DFT results

compound	symmetry	system	theory	remark	result
InAl₇N₈	Cm	beryllium at the aluminum position, ordered compound, not a random alloy, Wyckoff site 4b, 4 × N at d_avg = 1.89 Å	r²SCAN	-	Bader charge of the Be atom (defect charge -1) 1.73 e
4H-carborundum	-	beryllium at the silicon position, Wyckoff 2b site, 4-fold coordinated by C, mean neighbour distance 1.89 Å	r²SCAN	-	Bader charge of the Be atom (defect charge -2) 1.67 e
anatase TiO2	I41/amd	Be on Ti's site	r²SCAN	this charge state isn't settled	Bader charge of the Be atom (defect charge +4) 1.77 e; Bader charge of the Be atom (defect charge +1) 1.77 e; Bader charge of the Be atom (defect charge -2) 1.78 e